DFT results

| Crystal | Symmetry | Theory | Remark | Result |
|---|---|---|---|---|
| Sc4Mg3Al | P4/mmm | DFT-r2SCAN | metallic, and in good metals electrons carry most of the heat | κe (Wiedemann–Franz, 300 K) 18 W m⁻¹ K⁻¹; ratio of bulk modulus to shear modulus 1.75; longitudinal speed of sound 6.20 km/s; vt 3.53 km/s; mean sound velocity vm 3.92 km/s; Debye temperature 415 K; κ_min 0.93 W m⁻¹ K⁻¹ |
| Tl6MgI2Br6 | Fm-3m, cubic | DFT-HSE06 | - | calculated bandgap 3.15 eV |
| CrMnB | Fddd, orthorhombic | DFT-r2SCAN | - | occupation n_3d per Cr atom 5.2; normalized first moment of the occupied Cr 3d projected density of states about EF -2.25 eV; occupation n_3d per Mn atom 5.7; normalized first moment of the occupied Mn 3d projected density of states about EF -2.77 eV; occupation n_2p per B atom 2.7; normalized first moment of the occupied B 2p projected density of states about EF -4.48 eV |
| BaTa2O6 | C2/m, monoclinic | DFT-r2SCAN | - | principal EFG component Vzz at the Ba site -9.74 ×10²¹ V/m²; ηQ(Ba) 0.80; Ba quadrupolar coupling constant CQ (absolute value) 55.6 MHz; highest Ba NQR frequency 30.6 MHz; principal EFG component Vzz at the Ta site -13.7 ×10²¹ V/m²; ηQ(Ta) 0.93 |
| Y2Ru2Ir3B4 | Fmmm, orthorhombic | DFT-r2SCAN | - | imaginary part of the dielectric constant due to interband transitions at 0.5 eV 43; imaginary part of the dielectric constant due to interband transitions at 0.75 eV 44; imaginary part of the dielectric constant due to interband transitions at 1 eV 32; imaginary part of the dielectric constant due to interband transitions at 1.25 eV 26; imaginary part of the dielectric constant due to interband transitions at 1.5 eV 19; imaginary part of the dielectric constant due to interband transitions at 2 eV 19 |
| YScAu6 | Pmm2, orthorhombic | DFT-r2SCAN | - | hyperbolic window width 0.00 eV; avg. Im ε_inter for λ from 800 to 2500 nm 40 |
| KMgNiCl6 | C2, monoclinic | DFT-HSE06 | - | highest Ni on-site moment magnitude within atom-centered spheres 1.06 μ_B |
| gamma-P3N5 | Imm2 | DFT-r2SCAN | - | average Bader volume per P atom 3.4 Å³; average Bader volume per N atom 12.9 Å³ |
| VTeS2 | P2/m | r²SCAN+rVV10 | - | formation energy from the elements -0.73 eV/atom |
| Sc2AuZn | Pmmn, orthorhombic | DFT-r2SCAN | - | ratio of absorption cross-section to particle volume for a small sphere suspended in water at wavelengths of 400 to 700 nm 18 μm²/μm³; ratio of absorption cross-section to particle volume for a small sphere suspended in water at wavelengths of 700 to 1350 nm 8.4 μm²/μm³ |
| Ba5Zr2N6 | P-1 | DFT-r2SCAN | - | energy separation between the two highest valence bands 0.01 eV |
| Y2RhPt3Ga4 | P-4m2, tetragonal | DFT-r2SCAN | - | ratio of absorption cross-section to particle volume for a small sphere suspended in water at wavelengths of 400 to 700 nm 22 μm²/μm³; ratio of absorption cross-section to particle volume for a small sphere suspended in water at wavelengths of 700 to 1350 nm 5.6 μm²/μm³ |